Calculations on vacancy-ordered double perovskite K$_2$PtBr$_6$ with GLLB-SC yield an electron effective mass m* of 0.56 m_e. Calculations on ordered In$_{0.5}$Ga$_{0.5}$AlO$_3$ (Cm) (-2% uniaxial strain along [100]) with PBE+D3 yield an electron effective mass m* of 0.27 m_e. With DFT-PBEsol, we obtain for ordered Sr$_{0.5}$Ba$_{0.5}$HfO$_3$ (P4/mmm) an electron effective mass m* of 0.46 m_e. With DFT-PBEsol, we obtain for ScPb$_2$VO$_6$ (Amm2) an electron effective mass m* of 1.41 m_e. With DFT-PBEsol, we obtain for CTiO$_4$ (F$\bar{4}$3m) an electron effective mass m* of 2.54 m_e. Calculations on monoclinic LiYO$_2$ (P2$_1$/c) (+2.4% biaxial strain in the (001) plane, other dimensions held) with DFT-PBE yield an electron effective mass m* of 0.47 m_e. With DFT-PBEsol, we obtain for NiO (R$\bar{3}$m) (+2.4% uniaxial strain along [0001]) (remark: doubtful: the k-points may have missed a band edge, or a crossing of bands) an electron effective mass m* of 0.90 m_e. Calculations on CaZn$_3$O$_4$ (Amm2) (+2% biaxial strain in the (010) plane) with mBJ yield an electron effective mass m* of 0.40 m_e. With DFT-PBE, we obtain for ordered Ge$_{1.5}$Si$_{1.5}$N$_4$ (Imm2) (+2% biaxial strain in the (001) plane) an electron effective mass m* of 0.39 m_e. Calculations on an atomically thin sheet of AlSe with GLLB-SC yield an electron effective mass m* of 0.37 m_e. With DFT-PBE, we obtain for ordered K$_{0.5}$Li$_{0.5}$BiO$_3$ (R3) (remark: doubtful: the gap is so narrow that the bands may be inverted) an electron effective mass m* of 0.91 m_e. Calculations on ordered Ga$_{0.2}$Al$_{0.8}$P (Imm2) (+1% uniaxial strain along [010]) with DFT-PBE yield an electron effective mass m* of 0.35 m_e.